Computed values

According to r2SCAN+D3(BJ), tetragonal LaAgF₄(101) surface (P4/mmm, no. 123) (6.6 Å film) has an electron affinity (EA) of 2.83 eV. According to HSE06+D3(BJ), a sheet of monoclinic Sc₂Bi₂Sb₂Te₉ (Cm, no. 8) (1 layer) has an electron affinity (EA) of 4.05 eV.